RhTa4, (110) surface slab, slab thickness ca. 10 Å, Miller indices {310} in the underlying cubic lattice, V substitution at the outermost Ta positions; TASK; DOS within ~0.2 eV of EF: 0.685 states/eV per atom; spin polarization near EF: 10.27 %; maximum local spin moment: 2.713 μ_B